Within r2SCAN+rVV10, the reaction SiCl2(g) → SiCl2* (addition to dangling bonds; the Si atom bridges the two sites) at two neighbouring atoms of a step's edge (bare Si and bare Si) on stepped silicon (001)-(2×1) surface, nonrebonded SB edge structure, all other surface sites capped by H (in-plane supercell area 4.73 nm²) is found to have a zero-point correction to the reaction energy (from the separated reactants to the product) of 0.07 eV.